DFT results

Calculations on ordered Pb$_4$Se$_{2.5}$S$_{0.5}$ (No. 12) with HSE06 yield a density of states within about 0.4 eV of the Fermi level of 0.325 states/eV per atom and an energy of mixing from Pb4S3 and Pb4Se3 in the R-3m structure of 0.107 meV/atom.
With rev-vdW-DF2, we obtain for P substituting for Te (site 3 of 3) in Nb2W2Se5Te3 (P1) (1 in 6) a density of states within about 0.4 eV of the Fermi level of 0.584 states/eV per atom.
Calculations on VNi$_6$In (No. 123) with r2SCAN-L (remark: doubtful: the average over energy may be far from the value at the Fermi level itself, and can even change the other way) yield a density of states within about 0.4 eV of the Fermi level of 0.685 states/eV per atom.
Calculations on Pd$_5$CuGa$_6$ (No. 12) with r2SCAN+SOC yield a density of states within about 0.4 eV of the Fermi level of 0.288 states/eV per atom.